When a free-standing 0.63 nm thick (100) film of Mo (molybdenum) in Im-3m (4 atomic layers, with 10.1 Cl atoms/nm² adsorbed in an ordered layer on the top face, 300 K, current along [001]) is calculated with PBEsol on rescaled r2SCAN geometries (remark: not checked against measurements; the adsorbed atoms are so close that they probably repel and overlap; for the clean film: functionals differ widely on its moments), the G_bal/G_bal,clean along the same crystal direction is 0.439. We ran r2SCAN on a free-standing 1.11 nm thick (111) film of Ir in Fm-3m (5 atomic layers, with 7.8 N atoms/nm² adsorbed in an ordered layer on the top face, 300 K, current along [10-1]) (remark: not checked against measurements; the adsorbed layer is unstable against desorbing as molecules; for the clean film: its moments are unsure) and found that its G_bal/G_bal,clean along the same crystal direction is 0.805. When a free-standing 0.72 nm thick (0001) film of TaN (tantalum nitride) in P-6m2 (5 atomic layers, both faces Ta-terminated, with 6.7 N atoms/nm² adsorbed in an ordered layer on the top face, 300 K, current along [11-20]) is calculated with PBEsol + non-self-consistent spin-orbit coupling on rescaled r2SCAN geometries (remark: not checked against measurements; for the clean film: functionals differ widely on its moments), the G_bal/G_bal,clean along the same crystal direction is 0.882. We ran PBEsol on rescaled r2SCAN geometries on a free-standing 1.07 nm thick (001) film of TiSi2 (titanium disilicide) in Fddd (with a the shortest axis and c the longest, 5 atomic layers, with 5.1 O atoms/nm² adsorbed in an ordered layer on the top face, 300 K, current along [1-10]) (remark: not checked against measurements; for the clean film: functionals differ widely on its moments) and found that its G_bal/G_bal,clean along the same crystal direction is 1.11. When a free-standing 0.84 nm thick (001) film of NiSi (nickel monosilicide) in Pnma (12 atomic layers, both faces Si-terminated and cut 0.59 Å above the next Ni layer, with 5.9 F atoms/nm² adsorbed in an ordered layer on the top face, 300 K, current along [100]) is calculated with r2SCAN (remark: not checked against measurements; for the clean film: a slightly lower magnetic state may exist), the G_bal/G_bal,clean along the same crystal direction is 0.827.